First-principles data

- gaseous GeMeCl3, name: trichloro(methyl)germane: binary-encounter-Bethe (BEB) theory on G0W0 levels//ωB97X-D3(BJ) (remark: this method missed its lab check) maximum total electron-impact ionization cross section 16.2 Å²
- gaseous InMe(OiPr), name: isopropoxo(methyl)indium: binary-encounter-Bethe (BEB) theory on Hartree-Fock orbitals with an ωB97M-V threshold (remark: this method missed its lab check) maximum total electron-impact ionization cross section 16.6 Å²
- gaseous IrCp(CO)(CNMe), name: carbonyl(cyclopentadienyl)(methyl isocyanide)iridium: binary-encounter-Bethe (BEB) theory on G0W0 levels//ωB97X-D3(BJ) (remark: not checked against measurements) maximum total electron-impact ionization cross section 30.3 Å², electron energy at the peak of the ionisation cross section 73 eV
- gaseous SiH3(NCO), name: (isocyanato)silane: binary-encounter-Bethe (BEB) theory on G0W0 levels//ωB97X-D3(BJ) (remark: this method missed its lab check) maximum total electron-impact ionization cross section 8.65 Å²